First-principles data

r2SCAN meta-GGA gives CaPd2Sn2 in C2/m a reflectance at a wavelength of 450 nm of 40 %, a reflectance at a wavelength of 550 nm of 58 %, a reflectance at a wavelength of 633 nm of 59 % and a reflectance at a wavelength of 650 nm of 59 %.

r2SCAN shifted to the HSE06 gap predicts that Rb3K2ReO6 in C2/m has an optical absorption edge at 1 μm⁻¹ (direct transitions only) of 4.04 eV, a calculated absorption onset relative to the band gap of 0.29 eV, an optical absorption edge at 10 μm⁻¹ (direct transitions only) of 4.33 eV, an α_dir(589 nm) of 0.00 per μm and a photovoltaic efficiency limit of a 0.5 μm film from direct optical transitions of 0.0 %.

r2SCAN+U predicts that KEuPSe₄ in P2₁/m, #11 has an average spin moment ms per Eu site including the moments it induces of 6.97 μB.

HSE06 hybrid DFT gives PtScF7 in P21/c a calculated bandgap energy of 4.41 eV.

r2SCAN meta-GGA predicts that Zr₁₀IrSb₅ in I422, #97 has an elastic constant C11 of 228 GPa, an elastic constant C12 of 101 GPa, an elastic constant C13 of 70.0 GPa, an elastic constant C33 of 193 GPa, an elastic constant C44 of 39.4 GPa and an elastic constant C66 of 82.4 GPa.

r2SCAN meta-GGA gives ScCuSi2 in Cmcm an atomic volume of 15.4 Å^3/atom.

r2SCAN meta-GGA predicts that La₄InAl in C2/m, #12 has a shear modulus G of 22.6 GPa, a Young's modulus (Y) of 56.5 GPa, a transverse contraction ratio of 0.25, a crystallographic density Dx of 6.20 g/cc, a bulk modulus −V(∂P/∂V) of 36.0 GPa and a universal anisotropy of 0.54.

r2SCAN meta-GGA predicts that SrPt₂O₄ in P1̄, #2 has an elastic constant C11 of 152 GPa, an elastic constant C12 of 95.6 GPa, an elastic constant C13 of 79.9 GPa, an elastic constant C22 of 259 GPa, an elastic constant C23 of 113 GPa and an elastic constant C33 of 265 GPa.

r2SCAN meta-GGA gives LaAu₅Si₂ in Immm, #71 a g(EF) of 0.31 per eV per atom.

r2SCAN meta-GGA gives Li3Y2BiSe6 in C2/m an effective electron mass at 5° to the [101] direction of 0.56 m₀, an electron effective mass along b of 0.67 m₀ and an effective electron mass at 3° to the [101̄] direction of 0.80 m₀.

r2SCAN+rVV10 predicts that K₄MnSc₃Te₈ in R3̄m, #166 has an occupied Te 5s band center relative to the Fermi level of -10.52 eV, a tellurium 5p occupation number per atom of 4.9 and an occupied Te 5p band center relative to the Fermi level of -2.09 eV.

r2SCAN meta-GGA gives Gd3Cu4Sn4 in Immm an optical dielectric constant (real part, 633 nm) of 6.0 and an imaginary relative permittivity (2nk) at 633 nm of 19.

HSE06 hybrid DFT predicts that Li₂HPO₃·H₂O in P2₁/c, #14 has a calculated direct band gap of 7.92 eV and a calculated band gap in the presence of spin-orbit coupling of 7.92 eV.

r2SCAN shifted to the HSE06 gap predicts that BaZrSi2O7 in C2 has an index of refraction for c-polarized light (589 nm) of 1.77, an index of refraction for b-polarized light (589 nm) of 1.80 and an index of refraction for 589 nm light polarized perpendicular to the bc-plane of 1.81.

r2SCAN meta-GGA gives LaFe₂In in Pmma, #51 an elastic constant C11 of 119 GPa, an elastic constant C12 of 74.6 GPa, an elastic constant C13 of 19.6 GPa, an elastic constant C22 of 121 GPa, an elastic constant C23 of 45.1 GPa and an elastic constant C33 of 110 GPa.

r2SCAN meta-GGA gives Rb₂PbP₄O₁₂ in I4̄, #82 a hole effective mass in the ab plane of 2.0 m₀ and a hole effective mass along c of 1.5 m₀.

r2SCAN meta-GGA gives YSc₃Mg₁₂ in P4/mmm, #123 an average net Bader charge per Y atom of 0.96 e, an average net Bader charge per Sc atom of 0.88 e and an average net Bader charge per Mg atom of -0.30 e.

r2SCAN meta-GGA gives MgPt₅Sb in P4/mmm, #123 a shear modulus G of 73.8 GPa, a Young's modulus (Y) of 196 GPa, a transverse contraction ratio of 0.33, a crystallographic density Dx of 15.7 g/cc, a bulk modulus −V(∂P/∂V) of 189 GPa and a universal anisotropy of 0.35.

r2SCAN meta-GGA gives Mg₃Cu₄Ga₄ in Immm, #71 an average net Bader charge per Mg atom of 1.58 e, an average net Bader charge per Cu atom of -0.94 e and an average net Bader charge per Ga atom of -0.24 e.

r2SCAN meta-GGA predicts that Sr₄Ag₃Ge in Pmm2, #25 has a silver 4d occupation number per atom of 9.9, an occupied Ag 4d band center relative to the Fermi level of -5.02 eV, a germanium 4s occupation number per atom of 1.8, an occupied Ge 4s band center relative to the Fermi level of -7.86 eV, a germanium 4p occupation number per atom of 4.0 and an occupied Ge 4p band center relative to the Fermi level of -1.39 eV.

r2SCAN+U predicts that NaFeO₂ in Pna2₁, #33 has an elastic constant C44 of 37.1 GPa, an elastic constant C55 of 24.5 GPa and an elastic constant C66 of 36.8 GPa.

r2SCAN meta-GGA predicts that Ti₈GeBi₂ in C2/m, #12 has an EFG tensor eigenvalue Vzz for Ge of -4.88 ×10²¹ V/m², an asymmetry parameter η of the Ge EFG tensor of 0.99, an absolute value of eQV_zz/h at the germanium nucleus of 23.1 MHz, a position of the highest-frequency peak in the germanium NQR spectrum of 3.53 MHz, an EFG tensor eigenvalue Vzz for Bi of -8.20 ×10²¹ V/m² and an asymmetry parameter η of the Bi EFG tensor of 0.94.

r2SCAN+rVV10 predicts that SeF in P1, #1 has an effective electron mass at 11° to the [110] direction of 0.17 m₀, an effective electron mass at 11° to the [11̄0] direction of 0.65 m₀ and an effective electron mass along c* of 45 m₀.

r2SCAN+rVV10 gives Bi₃O₄F in C2/m, #12 an average Bader volume of Bi of 19.0 Å^3, an average Bader volume of O of 14.6 Å^3 and an average Bader volume of F of 14.8 Å^3.